DFT results

r2SCAN+rVV10 predicts that thallium indium telluride (TlInTe) (P3m1) has a total magnetic moment per atom of 0.00 Bohr magnetons per atom.

DFT (PBE) predicts that BaRh3B2 (P6/mmm) has a total magnetic moment per atom of 0.00 Bohr magnetons per atom.